With HSE06, we obtain for the complex formed by Al at a substitutional site and Co at an interstitial site (Al_Si–Co_i) in silicon-I (charge 0, spin 1, about C3v symmetry, nucleus: Si with 4 Si at 2.34 to 2.39 Å and 1 Co at 2.47 Å, 2.47 Å from the atom with the most spin, mean of 3 alike) a net spin within the atom's Voronoi cell of 0.019 electrons, a Ns↑ − Ns↓ in the atom's PAW sphere of 0.001 electrons, an atomic p spin population ρp (PAW sphere) of 0.014 electrons and a d-projected spin magnetization within the atom's PAW sphere of -0.003 electrons.